{"formula": "La2PtAl", "sg": "R3m", "case": "Ga_Al, 1 out of 8", "xc": "DFT-PBEsol", "near-Fermi-level density of states (DOS, window half-width ≈ 0.4 eV) [states/eV per atom]": 0.705}
{"formula": "Nb2VSi2", "sg": "P4/mbm", "xc": "BEEF-vdW", "remark": "doubtful: it includes the strain energy of another functional's geometry", "formation energy from the elements [eV per atom]": -0.61}
{"formula": "CoNi6Cu", "sg": "P4/mmm", "case": "Zn substituting for Ni (next to 4 Co and 8 Ni), 1 in 24", "xc": "N12", "near-Fermi-level density of states (DOS, window half-width ≈ 0.4 eV) [states/eV per atom]": 1.309, "DOS spin polarization near E_F [%]": -55.39, "net magnetic moment of the simulation cell (spin only) [Bohr magnetons]": 16.96, "largest on-site spin moment [Bohr magnetons]": 1.571}
{"formula": "Ca2ScO3", "case": "(001) thin film, thickness ≈ 10 Å, indexed as {110} in the underlying cubic cell", "xc": "DFT-r2SCAN", "near-Fermi-level density of states (DOS, window half-width ≈ 0.2 eV) [states/eV per atom]": 0.274}
{"formula": "ordered GeS0.5Se1.5", "sg": "Cm", "case": "Te_Se (site 1 of 3), 1 out of 18", "xc": "r²SCAN+D3(BJ)", "lattice constant a [Å]": 11.13, "b-axis length [Å]": 6.073, "lattice constant c [Å]": 6.178, "⟨d⟩ from the doped site to its 2 NNs [Å]": 2.566, "relative change in volume per atom [%]": 1.246}
{"formula": "HfZrTi3N5", "sg": "R3m", "case": "C_N (site 3 of 5), 20% C substitution", "xc": "DFT-r2SCAN", "near-Fermi-level density of states (DOS, window half-width ≈ 0.4 eV) [states/eV per atom]": 0.347}
{"formula": "MnPdNiGa", "sg": "I-4m2", "case": "(100) surface, 5.7 Å film", "xc": "DFT-r2SCAN", "surface energy per unit area [J m-2]": 1.66}
{"formula": "PdAuIn2", "sg": "P4/mmm", "case": "(110) surface, 4.7 Å film", "xc": "PET-OMAD-S (machine-learned potential)", "surface energy per unit area [J m-2]": 0.61}
{"formula": "Ir2CoNiRh2Al8", "sg": "Imm2", "xc": "DFT-PBEsol", "volume [Å^3/atom]": 14.1}
{"formula": "Ti2Ir2Co2ZnIn", "sg": "P-4m2", "case": "Sn_In, 1 out of 4", "xc": "mBEEF", "near-Fermi-level density of states (DOS, window half-width ≈ 0.4 eV) [states/eV per atom]": 0.362, "DOS spin polarization near E_F [%]": 42.56, "net magnetic moment of the simulation cell (spin only) [Bohr magnetons]": 5.589, "largest on-site spin moment [Bohr magnetons]": 1.285}
{"formula": "Cd2HgZnTe4", "sg": "P-42m", "case": "In_Hg, 1 out of 4", "xc": "DFT-HSE06", "calculated largest E_g near the Fermi energy [eV]": 0.974, "calculated energy separation between the highest filled and lowest empty states [eV]": 0.000}
{"formula": "Hf3CrAl2C2", "sg": "P3m1", "case": "neutral O interstitial, 32-atom cell", "xc": "DFT-r2SCAN", "near-Fermi-level density of states (DOS, window half-width ≈ 0.4 eV) [states/eV per atom]": 0.333, "DOS spin polarization near E_F [%]": 10.63, "net magnetic moment of the simulation cell (spin only) [Bohr magnetons]": 7.802, "largest on-site spin moment [Bohr magnetons]": 2.188}